First-principles data

When an In substitutional on Ga in hexagonal Ba4SrGaAl5 in P-6m2 (sublattice concentration 1/4) is calculated with DFT-HSE06, the substitution energy is -0.46 eV.
When a Ca substitutional on Mg in tetragonal Mg2In9Bi in P4/mmm (sublattice concentration 1/4) is calculated with mBEEF, the density of states within about 0.4 eV of the Fermi level is 0.428 states/eV per atom.